DFT results

## [As(PO4)(OH)2]2− in water, trigonal pyramidal, singlet, ligand bound by 1 phosphoryl O; ligand, in any protonation state: phosphate
B3LYP-D4/C-PCM with 12 explicit outer waters results
average As–O(phosphoryl) bond length: 1.830 Å
average arsenic–hydroxide bond distance: 1.824 Å
nHB donated to outer-shell waters: 0.00
number of hydrogen bonds donated to the solute by outer-shell water molecules: 10